crystal & space group & system & method & remark & result \\
\hline
AlGa5PSb5 & P1, triclinic & neutral Al antisite on the Sb site (site 3 of 5), 24-atom supercell, referenced to the pure elements & rVV10 & doubtful: it includes the strain energy of another functional's geometry & defect formation energy 1.20 eV \\
AlGa5N3Sb3 & Cm, monoclinic & - & DFT-PBEsol & - & computed gap between filled and empty levels 0.000 eV \\
CoZr2Ge2 & C2/m, monoclinic & (010) surface plane, d_slab = 7.9 Å & r2SCAN+rVV10 & - & surface energy 2.44 J/m2 \\
TiAg2K2Se4 & C222, orthorhombic & Ca incorporated on the K sublattice, 1-in-8 replacement & DFT (LDA) & - & net spin moment of the cell 0.987 μB; largest spin moment on one atom 0.330 μB \\